First-principles data

* SiClN(C(CH3)(NCH3))(CH3)* → SiN(C(CH3)(NCH3))(CH3)* + Cl* on the Co/Si-terminated CoSi2(110) surface: harmonic transition-state theory on rev-vdW-DF2 (remark: this method missed its lab check on barriers; the saddle is mainly another motion than the bond's breaking) log₁₀ of the forward rate constant kf (s⁻¹) at 200 °C 3.0, log₁₀ of the forward rate constant kf (s⁻¹) at 300 °C 4.7, log₁₀ of the forward rate constant kf (s⁻¹) at 400 °C 5.9, log10 of the backward rate constant in site⁻¹ s⁻¹ at 300 °C and unit coverages 1.0
* surface step Rh(COD)* → Rh(cyclo[CCH2CH2CHCHCH2CH2CH])* + H* on Rh(100), cod: 1,5-cyclooctadiene: harmonic transition-state theory on optB88-vdW//rev-vdW-DF2 (remark: the same calculation in rev-vdW-DF2 missed its lab check on barriers) log₁₀ of the forward rate constant kf (s⁻¹) at 200 °C 7.9, log₁₀ of the forward rate constant kf (s⁻¹) at 300 °C 8.6, log₁₀ of the forward rate constant kf (s⁻¹) at 400 °C 9.1, log10 of the backward rate constant in site⁻¹ s⁻¹ at 300 °C and unit coverages 7.5